Computed values

At the TM level, Zn substituting for B in cubic BAs [F-43m] (1 in 16) (remark: doubtful: it includes the strain energy of another functional's geometry) shows a substitutional energy of 1.49 eV. At the DFT (r2SCAN) level, tungsten at the tantalum position ($\mathrm{W_{Ta}}$) in CuSe$_4$Ta$_4$Te$_4$ [I$\bar{4}$m2, No. 119] (1 in 8) shows a substitutional energy of 0.71 eV. According to hybrid DFT (HSE06), As substituting for N in Al2NP [Pmc21] (1 in 16) (remark: doubtful: the cell isn't fully relaxed) has a substitutional energy of 2.06 eV. At the r2SCAN+rVV10 level, zinc at the silver position ($\mathrm{Zn_{Ag}}$) (site 1 of 2) in Ag$_2$BeSe$_4$Si [I$\bar{4}$, No. 82] (1 in 10) shows a substitutional energy of 1.00 eV.